First-principles data

SrMg2Au2Ga2 (R-3m); r2SCAN; mean Sr Bader volume 20.5 Å3; mean Mg Bader volume 6.8 Å3; mean Au Bader volume 36.4 Å3; mean Ga Bader volume 23.2 Å3
Ag4Ge2Te5 (R-3m); r²SCAN+rVV10; mean Ag Bader volume 22.7 Å3; mean Ge Bader volume 19.8 Å3; mean Te Bader volume 33.2 Å3
O6ScSr2Zr (P2_1/c); r2SCAN; mean Sr Bader volume 16.6 Å3; mean Sc Bader volume 8.1 Å3; mean Zr Bader volume 9.8 Å3; mean O Bader volume 14.5 Å3
trifluorosulfonium tetrafluoroborate (Pnma); r²SCAN+rVV10; mean B Bader volume 1.0 Å3; mean S Bader volume 8.5 Å3; mean F Bader volume 14.0 Å3
NaTlB2Cl8 (R-3); r²SCAN+rVV10; mean Na Bader volume 9.6 Å3; mean Tl Bader volume 29.5 Å3; mean B Bader volume 2.5 Å3; mean Cl Bader volume 29.0 Å3
silver orthoperiodate (R-3c); r2SCAN; mean Ag Bader volume 17.2 Å3; mean I Bader volume 8.8 Å3; mean O Bader volume 11.5 Å3
As4Ca2YZr (P2/m); r2SCAN; mean Ca Bader volume 14.0 Å3; mean Y Bader volume 15.3 Å3; mean Zr Bader volume 14.8 Å3; mean As Bader volume 34.3 Å3
Cs3Pu2ZrSe6 (C2/m); r²SCAN+rVV10; mean Cs Bader volume 36.7 Å3; mean Pu Bader volume 22.4 Å3; mean Zr Bader volume 14.6 Å3; mean Se Bader volume 35.6 Å3